First-principles data

Crystal  Symmetry  Theory  Result
HfZrRh2  No. 63  r2SCAN  n(Hf 5d) per atom summed over filled states 2.9; band center ε_5d − EF of occupied Hf states -3.26 eV; n(Zr 4d) per atom summed over filled states 2.8; band center ε_4d − EF of occupied Zr states -2.51 eV; n(Rh 4d) per atom summed over filled states 8.3; band center ε_4d − EF of occupied Rh states -3.20 eV
SmTl3  Pm-3m  r2SCAN  real part of the dielectric function at 633 nm -18; dielectric loss factor ε″ at 633 nm wavelength 21